A neutral Se-on-Te antisite (site 2 of 3) in Cd5Se2Te3 (Cm) (30-atom cell) was studied in DFT-PBEsol, where its mean radial displacement of the defect's first coordination shell (positive outward) equals -0.133 Å and its largest host-atom relaxation distance equals 0.138 Å.
A neutral iridium monovacancy in A15 IrNb3 (32-atom cell) was studied in DFT-r2SCAN, where its mean radial displacement of the defect's first coordination shell (positive outward) equals 0.014 Å and its largest host-atom relaxation distance equals 0.015 Å.
A neutral carbon monovacancy (site 3 of 3) in Si2CGe (Pmm2) (32-atom cell) was studied in DFT-PBEsol, where its mean radial displacement of the defect's first coordination shell (positive outward) equals -0.215 Å and its largest host-atom relaxation distance equals 0.330 Å.
Within DFT-PBEsol, a neutral lithium monovacancy in ZrHfYLi (P3m1) (36-atom cell) is found to have a mean radial displacement of the defect's first coordination shell (positive outward) of -0.008 Å and a largest host-atom relaxation distance of 0.158 Å.
A neutral indium monovacancy (3-fold site) in In2NAs (R3m) (52-atom cell) was studied in DFT-PBEsol, where its mean radial displacement of the defect's first coordination shell (positive outward) equals 0.548 Å and its largest host-atom relaxation distance equals 0.554 Å.
A neutral germanium monovacancy (site 1 of 5) in Si6Ge5Sn (P3m1) (36-atom cell) was studied in DFT-r2SCAN, where its mean radial displacement of the defect's first coordination shell (positive outward) equals -0.258 Å and its largest host-atom relaxation distance equals 0.275 Å.
A neutral nickel monovacancy in Ni3CoSi8 (Pm-3m) (24-atom cell) was studied in DFT-PBEsol, where its mean radial displacement of the defect's first coordination shell (positive outward) equals -0.052 Å and its largest host-atom relaxation distance equals 0.238 Å.
A neutral Ge vacancy in Sn2CGe (R3m) (28-atom cell) was studied in DFT-PBEsol, where its mean radial displacement of the defect's first coordination shell (positive outward) equals -0.375 Å and its largest host-atom relaxation distance equals 0.450 Å.
A neutral arsenic monovacancy (next to 2 Ga and 2 In) in GaIn3As4 (Amm2) (32-atom cell) was studied in DFT-PBEsol, where its mean radial displacement of the defect's first coordination shell (positive outward) equals -0.037 Å and its largest host-atom relaxation distance equals 0.553 Å.
Within PBE+D3(BJ), a neutral selenium monovacancy (site 3 of 4) in Sn3TiS4Se4 (P3m1) (36-atom cell) is found to have a mean radial displacement of the defect's first coordination shell (positive outward) of 0.005 Å and a largest host-atom relaxation distance of 0.648 Å.
A neutral germanium monovacancy (site 1 of 5) in Ge5Si (P6_3mc) (36-atom cell) was studied in DFT-PBE, where its mean radial displacement of the defect's first coordination shell (positive outward) equals -0.396 Å and its largest host-atom relaxation distance equals 0.416 Å.
Within DFT-PBE, a neutral gallium antisite on the titanium site (site 1 of 2) in PbGaTi6 (P-6m2) (24-atom cell) is found to have a mean radial displacement of the defect's first coordination shell (positive outward) of -0.013 Å and a largest host-atom relaxation distance of 0.141 Å.
A neutral hafnium monovacancy in hafnium titanate (I-4m2) (30-atom cell) was studied in DFT-PBEsol, where its mean radial displacement of the defect's first coordination shell (positive outward) equals 0.163 Å and its largest host-atom relaxation distance equals 0.469 Å.
Within DFT-PBEsol, a neutral sulfur monovacancy (site 1 of 6) in HgCd2S3 (P3m1) (36-atom cell) is found to have a mean radial displacement of the defect's first coordination shell (positive outward) of -0.131 Å and a largest host-atom relaxation distance of 0.979 Å.
Within PBE+D3(BJ), a neutral sulfur monovacancy (next to 3 W) in VWS4 (P-6m2) (24-atom cell) is found to have a mean radial displacement of the defect's first coordination shell (positive outward) of -0.036 Å and a largest host-atom relaxation distance of 0.047 Å.
Within DFT-r2SCAN, a neutral tin monovacancy in spinel cadmium stannate (28-atom cell) is found to have a mean radial displacement of the defect's first coordination shell (positive outward) of 0.310 Å and a largest host-atom relaxation distance of 0.330 Å.